Computed values

## TlDyTe2(0001) (R-3m), outermost layer half a plane of Tl, subsurface Te
r²SCAN+rVV10 results
remark: 4f levels left out
tensile surface stress averaged over directions: 0.2 N/m

## La3Ag2In4(010) (C2/m), outermost layer La3Ag2In4, subsurface La3Ag2In4
r2SCAN meta-GGA results
tensile surface stress averaged over directions: 1.0 N/m

## Ir3Si2(0001) (P-3m1), outermost layer Ir, subsurface Si
r2SCAN meta-GGA results
tensile surface stress averaged over directions: -2.4 N/m

## Ag2SeO4(010) (Fddd), outermost layer 2 O, subsurface Ag
r2SCAN meta-GGA results
tensile surface stress averaged over directions: 1.2 N/m

## LaY5S6 (C2/m), (131) surface, ending in LaY5S6 over LaY5S6
r2SCAN meta-GGA results
tensile surface stress averaged over directions: 1.9 N/m

## BaAl2Ge2 (I4/mmm), (001) surface, ending in half a plane of Ba over Ge
r2SCAN meta-GGA results
tensile surface stress averaged over directions: -0.1 N/m

## NiMnF6(01-12) (R-3), outermost layer F, subsurface 2 F
r²SCAN+U results
tensile surface stress averaged over directions: 0.4 N/m

## EuCuO2(0001) (R-3m), outermost layer half a plane of Cu, subsurface O
r2SCAN meta-GGA results
tensile surface stress averaged over directions: 1.9 N/m

## Li2BaSi(010) (Pmmn), outermost layer Li, subsurface BaSi
r2SCAN meta-GGA results
tensile surface stress averaged over directions: 0.9 N/m

## SmAg2Si2(001) (I4/mmm), outermost layer half a plane of Ag, subsurface Si
r2SCAN meta-GGA results
tensile surface stress averaged over directions: -0.1 N/m

## Pt2GaSn (P21/m), (011) surface, ending in Sn over Pt
r2SCAN meta-GGA results
tensile surface stress averaged over directions: 2.3 N/m

## Ba2Pd3AuSb4 (P-4m2), (112) surface, ending in PdSb over Ba2PdAuSb2
r²SCAN+rVV10 results
tensile surface stress averaged over directions: 0.2 N/m